DFT results

a-SiO2 with a surface OH coverage of 4.1 per nm², reaction O-H* + Hf(NMe2)4 → O-Hf(NMe2)3* + HNMe2 (Hf(NMe2)4 = tetrakis(dimethylamido)hafnium) at a full inhibitor layer of butyl(dimethylamino)dimethylsilane (bound by SiMe2(nBu)(NMe2) + H* → SiC6H15* + C2H7N; 2.1 per nm²), less one molecule per cell,, surface cell area 1.45 nm² by ωB97M-V//r²SCAN+rVV10 (remark: not checked against measurements; from a constrained structure, not a true saddle; one patch of a glass that a learned potential made; the slab has a lower form) → transition-state energy (relative to the separated reactants) -1.07 eV, activation barrier (from the adsorbed state) 0.08 eV